Computed values

When gamma′-AlNi3 (Pm-3m) ((110) in-plane biaxial strain of +1.2%) is calculated with SevenNet-l3i5 (machine-learned potential), the average volume per atom is 11.4 Å³/atom.